Mg$_2$Ir$_3$Zn$_6$ [C2/m] by r2SCAN meta-GGA → main component V$_{zz}$ of the EFG tensor at Mg -1.38 ×10²¹ V/m², η of the EFG at Mg 0.27, magnitude of e²qQ/h at the Mg site 6.62 MHz, highest Mg NQR frequency 1.96 MHz
Mg$_2$TcO$_4$ [Imm2] by r2SCAN meta-GGA → conduction-band density-of-states effective mass 5.6 m₀, N$_c$ at 300 K 3.3e+20 per cm³, ΔE to next CB (same spin) 0.03 eV, effective mass (holes) 4.2 m₀, valence band DOS mass 4.8 m₀, N$_V$ (300 K) 2.7e+20 per cm³
Ba3Pd [Cmcm] by r2SCAN+rVV10 → mean Ba Bader volume 45.0 Å^3, mean Pd Bader volume 44.1 Å^3
NH4BAsO4F [Cc] by r2SCAN+rVV10 → elastic stiffness constant C$_{44}$ 23.9 GPa, elastic stiffness constant C$_{55}$ 24.1 GPa, elastic stiffness constant C$_{66}$ 35.8 GPa, elastic stiffness constant C$_{15}$ 2.1 GPa, elastic stiffness constant C$_{25}$ -1.3 GPa, elastic stiffness constant C$_{35}$ -1.3 GPa